Computed values

We ran r²SCAN+rVV10 on AcOTl₂ in P4/nmm and found that its bandwidth of hyperbolic dispersion is 0.66 eV and its interband ε2 averaged over 800–2500 nm is 13.

We ran r²SCAN on Hf2Nb2Rh in I4/mmm and found that its bandwidth of hyperbolic dispersion is 0.00 eV and its interband ε2 averaged over 800–2500 nm is 50.

We ran r²SCAN on Ca₅MgZn₆ in Immm and found that its bandwidth of hyperbolic dispersion is 0.00 eV and its interband ε2 averaged over 800–2500 nm is 24.

When Sr2Pd4In3Ga in P-4m2 is calculated with r²SCAN, the bandwidth of hyperbolic dispersion is 0.00 eV and the interband ε2 averaged over 800–2500 nm is 42.

When In₅Mg in C2/m is calculated with r²SCAN, the bandwidth of hyperbolic dispersion is 0.00 eV and the interband ε2 averaged over 800–2500 nm is 85.

We ran r²SCAN on Ag₂Ca₂La in P4/mbm and found that its bandwidth of hyperbolic dispersion is 0.00 eV and its interband ε2 averaged over 800–2500 nm is 36.

When IrNi₂Zr₅ in I4/mcm is calculated with r²SCAN, the bandwidth of hyperbolic dispersion is 0.00 eV and the interband ε2 averaged over 800–2500 nm is 56.

We ran r²SCAN on C₆HfTa₅ in C2/m and found that its bandwidth of hyperbolic dispersion is 0.00 eV and its interband ε2 averaged over 800–2500 nm is 16.

We ran r²SCAN on AsC₂SbTi₄ in P6̄m2 and found that its bandwidth of hyperbolic dispersion is 0.00 eV and its interband ε2 averaged over 800–2500 nm is 41.

We ran r²SCAN+rVV10 on La3PSe2 in Immm and found that its bandwidth of hyperbolic dispersion is 0.00 eV and its interband ε2 averaged over 800–2500 nm is 4.1.

When Pt₄Th₃ in R3̄ is calculated with r²SCAN, the bandwidth of hyperbolic dispersion is 0.00 eV and the interband ε2 averaged over 800–2500 nm is 47.

When Cu5Sn in C2 is calculated with r²SCAN, the bandwidth of hyperbolic dispersion is 0.00 eV and the interband ε2 averaged over 800–2500 nm is 44.